Computed values

pristine Ru(0001), reaction WF6 → WF5* + F*, 10 Pa gas pressure, 1.01 nm² cell | transition-state theory on optB88-vdW//r2SCAN+rVV10 (remark: r2SCAN+rVV10 missed its lab check on sticking probabilities; a higher saddle may lie on the way; the product can fall back, so it assumes a further step that takes 1 s) | log10 of the net rate per site in s⁻¹ at 150 °C, for this reaction in the absence of competing ones: -1.4 | log10 of the net rate per site in s⁻¹ at 250 °C, for this reaction in the absence of competing ones: -3.6 | log10 of the net rate per site in s⁻¹ at 350 °C, for this reaction in the absence of competing ones: -5.0 | log10 of the net rate per site in s⁻¹ at 450 °C, for this reaction in the absence of competing ones: -6.0
gaseous NClBr, name: bromochloronitrogen | CCSD(T)//ωB97X-D3(BJ) (remark: not checked against measurements) | ionization energy without geometry relaxation: 9.83 eV | IP_ad: 9.75 eV | E(neutral) − E(anion) with both at the neutral equilibrium geometry: 1.73 eV | EA (adiabatic, anion made up of loosely associated fragments): 2.27 eV | VDE (anion optimizes to a loose complex of fragments): 3.70 eV
monoclinic ZrO2 (P21/c), Ga on Zr's site, with the pure elements as reservoirs | r2SCAN with HSE06 band edges (remark: not checked against measurements) | defect formation energy with EF halfway between the VBM and CBM: 6.41 eV | stable charge state q at midgap EF: -1 e
Br adsorbed on clean Cu(111), coverage 1.5 nm⁻², reaction 1/2 Br2(g) → Br(surface), 0.66 nm² surface cell | r2SCAN+rVV10 (remark: this method missed its lab check) | mean reaction energy between zero coverage and this coverage: -2.17 eV
beta-Si₃N₄, carbon replacing nitrogen complexed with boron replacing silicon, minimum-energy configuration at every charge state | HSE06 (remark: the supercell may bias an open shell's anisotropy; not checked against measurements) | CTL (0/-1) referenced to the valence band edge, cell volume changed hydrostatically by -1.5%: 1.766 eV | CTL (0/-1) referenced to the valence band edge, cell volume changed hydrostatically by +1.5%: 1.632 eV | defect level E(0/-1) − Ev, (001) biaxial strain of -2%: 1.596 eV | defect level E(0/-1) − Ev, (001) biaxial strain of +2%: 1.853 eV | (0/-1) charge transition level above the VBM at -1% strain under uniaxial stress along [100], most favorable defect orientation: 1.675 eV | (0/-1) charge transition level above the VBM at +1% strain under uniaxial stress along [100], most favorable defect orientation: 1.717 eV
the reaction CH2CH* → C2H2* + H* on Si-terminated tetragonal WSi2(112) | harmonic transition-state theory on optB88-vdW//rev-vdW-DF2 (remark: the same calculation in rev-vdW-DF2 missed its lab check on barriers) | log10 k_fwd (s⁻¹) at 200 °C: -1.4 | log10 k_fwd (s⁻¹) at 300 °C: 1.1 | log10 k_fwd (s⁻¹) at 400 °C: 2.8 | log₁₀(k_−1/s⁻¹), reverse step, per site with θ = 1 for each reacting adsorbate, T = 300 °C: 0.6
Rh(CO)₂⁺ + SiH₃ + 2e⁻ channel in electron ionization of gas-phase Rh(SiH₃)(CO)₂ | r2SCAN-D4//ωB97X-D3(BJ) (remark: not checked against measurements; a ground state's spin is unsure) | thermodynamic threshold (T = 0 K): 10.78 eV
second intermediate in the aqueous cleavage of the Zr-N bond of Zr(OH)3-NHZr(OH)3 (a cluster model of the oxidised surface of a nitride of Zr) by HF2⁻, 3 further explicit waters, etchant at 1 mol/L, a path on which the metal first binds the new group; at this point: with the bond whole and a new group other than water on the metal | ωB97M-V/SMD//B3LYP-D4 | Wiberg bond order (WBO) of the zirconium–nitrogen bond to the leaving group: 0.45 | intrinsic atomic orbital (IAO) charge on the Zr center: 1.77 e | IAO atomic charge on the departing N atom: -1.00 e